## NiTiSiO5 in Cc, monoclinic
r²SCAN+U results
magnetic moment: 0.00 μB per atom

## BaAg2Se2 in P-3m1, trigonal
r²SCAN results
magnetic moment: 0.00 μB per atom

## GaBP2O8 in P3_221, trigonal
r²SCAN results
magnetic moment: 0.00 μB per atom

## SrCd2Ga2 in I4/mmm, tetragonal
r²SCAN results
magnetic moment: 0.00 μB per atom

## SrEuS2 in P4/mmm, tetragonal
r²SCAN+rVV10 results
remark: the magnetic order is undecided
magnetic moment: 1.75 μB per atom

## Lu8Te in P-62m, hexagonal
r²SCAN results
magnetic moment: 0.00 μB per atom

## EuMg(CO3)2 in R32, rhombohedral
r²SCAN results
remark: the magnetic order is undecided
magnetic moment: 0.70 μB per atom

## BaFe2O4 in C2, monoclinic
GGA-PBE results
magnetic moment: 0.00 μB per atom

## BiCdO3 in R3, rhombohedral
r²SCAN+D4 results
magnetic moment: 0.00 μB per atom

## MnCr2O2F4 in P4_2/mnm, tetragonal
r²SCAN+U+rVV10 results
magnetic moment: 0.00 μB per atom

## Y2Ir3PtGa4 in P-4m2, tetragonal
GGA-PBE results
magnetic moment: 0.00 μB per atom

## NaCuZnF6 in R-3
r²SCAN results
magnetic moment: 0.00 μB per atom

## Ra2AcSbO6 in P6_3mc, hexagonal
HSE results
magnetic moment: 0.00 μB per atom

## PbHgF6 in P21/m
GGA-PBEsol results
magnetic moment: 0.00 μB per atom

## BaSrHg2O4 in P2/m, monoclinic
HSEsol results
magnetic moment: 0.00 μB per atom

## Cs2NaAgCl6 in I4/mmm, tetragonal
r²SCAN+rVV10 results
magnetic moment: 0.00 μB per atom

## NaFe11O17 in R3m
r²SCAN+U results
magnetic moment: 0.00 μB per atom

## Na2PdAs2 in P21/c
r²SCAN results
magnetic moment: 0.00 μB per atom

## Si3B4O12 in Cm, monoclinic
r²SCAN results
magnetic moment: 0.00 μB per atom

## KPdI4 in Pmmm, orthorhombic
r²SCAN+rVV10 results
magnetic moment: 0.00 μB per atom

## MgCo4Sn in F-43m, cubic
GGA-PBEsol results
magnetic moment: 0.88 μB per atom

## IrO(OH) in R3m
r²SCAN results
magnetic moment: 0.00 μB per atom

## RbBiSiS4 in P2_1/c, monoclinic
r²SCAN+rVV10 results
magnetic moment: 0.00 μB per atom

## LuZnPSe in P3m1
r²SCAN results
magnetic moment: 0.00 μB per atom

## Ta3Nb2ReRu4 in R-3m, rhombohedral
GGA-PBE results
magnetic moment: 0.00 μB per atom

## Gd3RhPt2Sn3 in P-62m, hexagonal
GGA-PBE results
magnetic moment: 0.00 μB per atom

## BaCa in Fd-3m
r²SCAN results
magnetic moment: 0.00 μB per atom

## TmMg2 Laves phase
GGA-PBE results
remark: 4f moments left out
magnetic moment: 0.00 μB per atom

## Fe8Zn2C in Cmmm, orthorhombic
r²SCAN results
magnetic moment: 1.78 μB per atom

## Hg3MoO6 in P-1, triclinic
r²SCAN+rVV10 results
magnetic moment: 0.00 μB per atom

## Cs2HgMnCl6 in Fm-3m, cubic
r²SCAN+rVV10 results
magnetic moment: 0.00 μB per atom

## BaCd2As2 in I4/mmm, tetragonal
r²SCAN results
magnetic moment: 0.00 μB per atom